RPBE run on Pb2S3 (space group Pnma), compare: mixture finished: band gap in RPBE = 0.59 eV
RPBE run on RbOH·2H2O (space group P4mm), compare: elements finished: band gap in RPBE = 4.12 eV
RPBE run on γ-molybdenum monocarbide, compare: mixture finished: band gap in RPBE = 0.00 eV [observed: MoC (phase not stated): band gap 0 eV (a metal, no gap)]
RPBE run on AlCeNi (space group P-62m), compare: mixture finished: band gap in RPBE = 0.00 eV
RPBE run on CrO3 (space group Ama2), compare: mixture finished: band gap in RPBE = 2.36 eV [observed: optical gap 2.0 eV]
RPBE run on BaBiCu (space group P63/mmc), compare: mixture finished: band gap in RPBE = 0.00 eV